DFT results

We ran r2SCAN+D3(BJ)-ATM on a neutral Se vacancy (site 2 of 4) in SnPt2S2Se4 (space group P3m1) (36-atom cell, from the pure elements) (remark: doubtful: it includes the strain energy of another functional's geometry) and found that its defect formation energy is 2.24 eV.
We ran HSE on the (100) TlCs2Sb surface (space group Imm2) (9.2 Å film) and found that its electron affinity χ is 0.95 eV.
We ran r2SCAN+SOC on a tantalum dopant on a tungsten site (Ta_W) in WScRa2O6 (space group Fm-3m) (1 in 4) and found that its mean density of states in a window of roughly ±0.4 eV centred on EF is 0.274 states/eV per atom.
We ran HSE on the (110) PbTlBr3 surface (space group Cmcm) (12.4 Å film) and found that its computed Eg (direct) is 3.610 eV.
We ran DFT-LDA on a neutral arsenic monovacancy (V_As) (site 1 of 4) in Ga3BAs4 (space group P1) (32-atom cell) and found that its computed maximum gap around the Fermi energy is 0.344 eV and its computed occupied-unoccupied gap is 0.000 eV.
We ran GGA-PBEsol on a neutral palladium monovacancy (V_Pd) in PdSrF6 (space group R-3) (32-atom cell) and found that its net spin magnetic moment per cell is 4 μB and its largest atomic spin magnetic moment is 0.630 μB.
When a neutral Na vacancy (site 2 of 2) in KNa2YI6 (space group R3) (30-atom cell) is calculated with GGA-PBEsol, the net spin magnetic moment per cell is 0.996 μB and the largest atomic spin magnetic moment is 0.067 μB.
We ran SevenNet-l3i5 (machine-learned potential) on a lithium dopant on a silver site (Li_Ag) in Ag6Sr2Ba (space group P6/mmm) (1 in 18) and found that its ΔE_sub is 0.24 eV.
We ran GGA-PBEsol on the (11-20) surface of Ti2TaMo3 (space group P3m1) (4.5 Å film) and found that its specific surface energy is 2.66 J m⁻².
We ran WC on an indium dopant on a gallium site (In_Ga) (site 2 of 2) in AlGa3P4 (space group I-42m) (1 in 15) (remark: doubtful: it includes the strain energy of another functional's geometry) and found that its ΔE_sub is 0.41 eV.
We ran GGA-PBEsol on the (100) ScSmSi surface (space group I4/mmm) (8.5 Å film) and found that its specific surface energy is 1.16 J m⁻².
When the (100) PdCo3 surface (space group I4/mmm) (3.6 Å film) is calculated with LDA+SOC, the mean density of states in a window of roughly ±0.2 eV centred on EF is 1.500 states/eV per atom, the largest atomic spin magnetic moment is 1.876 μB and the maximum magnitude of the site-projected orbital moment is 0.098 μB.